PBEsol on r2SCAN+rVV10 geometries predicts that an isolated slab with 6 metal-atom layers built from bulk ferroelectric Pca21 ZrO2 in the (110) orientation (polar axis c, bare) (remark: not checked against measurements) has a surface energy σ (mean of both faces) of 1.51 J m⁻², a relative energy with the bulk monoclinic (P21/c) phase set to zero of 635.9 meV per cation, a parent-crystal ΔE vs. bulk monoclinic (P21/c) of 52.3 meV per cation and an absolute vacuum-level difference between the two surfaces of 0.00 eV.
r2SCAN+rVV10//rev-vdW-DF2 gives the (110) surface of ZrSi2 (Cmcm) (outer planes as cut: Si/Zr/Zr/Si at depths of 0.0/0.5/1.3/1.8 Å, axes: 3.7 × 14.8 × 3.7 Å) (remark: not checked against measurements) a surface energy σ (at mid-range chemical potentials) of 2.35 J m⁻².
r2SCAN+rVV10 predicts that a freestanding rutile-type TiO2 (P42/mnm) nanosheet with (101) faces and a thickness of 6 cation layers (2×1 cell, with 2 HF taken up on each face per 50 Å² cell) (remark: not checked against measurements) has a surface energy σ (mean of both faces, relative to the crystal and free HF at 0 K) of 0.16 J m⁻² and a reaction energy per HF taken up by the bare film (negative if exothermic) of -2.030 eV.
r2SCAN on r2SCAN+rVV10 geometries gives a free-standing (110) film of 8 cation layers cut from polar orthorhombic (Pca21) Hf0.5Zr0.5O2 (polar axis c, Hf and Zr in alternate planes, with 5 H2O taken up on each face per 37 Å² cell) (remark: the same calculation in r2SCAN+rVV10 missed its lab check) a surface energy σ (mean of both faces, relative to the crystal and free H2O at 0 K) of -0.91 J m⁻² and a reaction energy per H2O taken up by the bare film (negative if exothermic) of -1.209 eV.
PBEsol on r2SCAN+rVV10 geometries gives a free-standing (011) film of 8 cation layers cut from monoclinic (P21/c) HfO2 (with 1 × (O replaced by 2 F) on each face per 37 Å² cell) (remark: not checked against measurements) a surface energy σ (mean of both faces, relative to the crystal and free HF and H2O at 0 K) of 0.28 J m⁻², a relative energy (references: monoclinic P21/c bulk, free HF and free H2O, 0 K) of 81.6 meV per cation, an E_sub per substitution of 2 F for one O on the pristine slab, using HF and producing H2O (negative when energetically favoured) of -3.149 eV and an absolute vacuum-level difference between the two surfaces of 0.00 eV.
r2SCAN+rVV10 gives a free-standing α-Al2O3(01-12) slab (corundum, R-3c) with 8 cation layers (indexed on a 4.8 × 4.8 × 13.0 Å cell, with 1 NH3 taken up on each face per 24 Å² cell) (remark: not checked against measurements) a surface energy σ (mean of both faces, relative to the crystal and free NH3 at 0 K) of 1.12 J m⁻², an E_rel (refs. bulk R-3c α phase and free NH3, 0 K) of 211.8 meV per cation and a reaction energy per NH3 taken up by the bare film (negative if exothermic) of -1.625 eV.
r2SCAN+rVV10//rev-vdW-DF2 predicts that a (012) slab of Ni2Si (nickel silicide) (Pnma) (outer planes as cut: Ni/Ni/Si/Si at depths of 0.0/0.1/0.3/0.5 Å, axes: 5.0 × 3.7 × 7.0 Å) (remark: not checked against measurements) has a surface energy σ of 2.51 J m⁻².
rev-vdW-DF2 gives a (101) slab of PtSi (platinum silicide) (Pnma) (outer planes as cut: Si/Si/Si/Si at depths of 0.0/0.7/1.5/2.2 Å, axes: 5.7 × 3.6 × 6.0 Å) (remark: not checked against measurements) a surface energy σ (at mid-range chemical potentials) of 2.14 J m⁻², a surface energy σ (Si-poor limit) of 2.42 J m⁻² and a surface energy σ (Si-rich limit) of 1.86 J m⁻².